Calculated properties

With r2SCAN meta-GGA, we obtain for Ca2AlSi3 [Imm2] an unscreened free-electron (Drude) plasma energy of 4.13 eV, a lowest principal unscreened plasma frequency of 3.28 eV, a lowest bulk plasmon energy of 14.47 eV, a plasmonic FOM (−Re ε/Im ε) at 633 nm of 0.02, a solar absorptivity of the opaque material of 48 % and a light transmittance τ_v of a 10 nm layer of 41 %. Calculations on SrIr2Si2 [Fddd] with r2SCAN meta-GGA yield an unscreened free-electron (Drude) plasma energy of 2.27 eV, a lowest principal unscreened plasma frequency of 1.60 eV, a lowest bulk plasmon energy of 16.85 eV, a solar absorptivity of the opaque material of 56 %, a light transmittance τ_v of a 10 nm layer of 47 % and a hyperbolic window width of 0.00 eV. With r²SCAN+rVV10, we obtain for Ba2IrN [I-42d] an unscreened free-electron (Drude) plasma energy of 3.42 eV, a lowest principal unscreened plasma frequency of 1.75 eV, a lowest bulk plasmon energy of 10.10 eV, a plasmonic FOM (−Re ε/Im ε) at 633 nm of 0.06, a solar absorptivity of the opaque material of 53 % and a light transmittance τ_v of a 10 nm layer of 49 %. With r2SCAN meta-GGA, we obtain for Co2Ni [Cmcm] an unscreened free-electron (Drude) plasma energy of 6.45 eV, a plasmonic FOM (−Re ε/Im ε) at 633 nm of 0.36, a solar absorptivity of the opaque material of 30 %, a light transmittance τ_v of a 10 nm layer of 13 %, a hyperbolic window width of 0.00 eV and an avg. Im ε_inter for λ from 800 to 2500 nm of 36. With r2SCAN meta-GGA, we obtain for Sr2PdAg3 [Pmm2] an unscreened free-electron (Drude) plasma energy of 4.82 eV, a lowest principal unscreened plasma frequency of 3.99 eV, a lowest bulk plasmon energy of 6.90 eV, a plasmonic FOM (−Re ε/Im ε) at 633 nm of 0.33, a solar absorptivity of the opaque material of 42 % and a light transmittance τ_v of a 10 nm layer of 38 %. Calculations on Sc2CoPt [P4/mmm] with r2SCAN meta-GGA yield an unscreened free-electron (Drude) plasma energy of 5.61 eV, a lowest principal unscreened plasma frequency of 4.84 eV, a lowest bulk plasmon energy of 12.84 eV, a plasmonic FOM (−Re ε/Im ε) at 633 nm of 0.03, a solar absorptivity of the opaque material of 45 % and a light transmittance τ_v of a 10 nm layer of 37 %. With r2SCAN meta-GGA, we obtain for Pd4Zn3In2 [C2/m] an unscreened free-electron (Drude) plasma energy of 7.00 eV, a lowest principal unscreened plasma frequency of 5.74 eV, a lowest bulk plasmon energy of 12.00 eV, a plasmonic FOM (−Re ε/Im ε) at 633 nm of 1.1, a solar absorptivity of the opaque material of 31 % and a light transmittance τ_v of a 10 nm layer of 43 %. With r2SCAN meta-GGA, we obtain for GeNb3S6 [P63/mcm] an unscreened free-electron (Drude) plasma energy of 2.33 eV, a lowest principal unscreened plasma frequency of 0.75 eV, a lowest bulk plasmon energy of 0.83 eV, a width Δ(ħω) of the transparency band above the plasmon of 0.00 eV, a solar absorptivity of the opaque material of 65 % and a light transmittance τ_v of a 10 nm layer of 35 %.